Simulation summary

formula  space group  case  functional  remark  result
MgMnO2  R-3m, no. 166  -  DFT-HSE06  -  computed least direct gap 3.64 eV
magnesium tetraborate  Iba2, no. 45  (100) surface plane  r2SCAN+rVV10  perhaps lowered by a distortion  surface energy 1.24 J/m²
SnMoSe5  P1  -  r2SCAN+rVV10  -  density 5.83 g/cm³; energy above competing phases 27 meV/atom; cohesive energy 3.77 eV/atom
AlNbO3  P321, no. 150  -  DFT-r2SCAN  -  magnetic moment 0.00 μB per atom
Ba2ScCrN4  P-1, no. 2  -  DFT-r2SCAN  -  formation energy -1.20 eV per atom
Mo5O14Cl2  Cm  -  r2SCAN+rVV10  -  volume 14.6 Å³ per atom
ordered Mg0.25Zn0.75Ni  I4/mmm, no. 139  -  DFT-HSE06  -  computed band gap 0.00 eV
LiNbFeAl  F-43m  -  DFT-r2SCAN  -  magnetic moment 0.25 μB per atom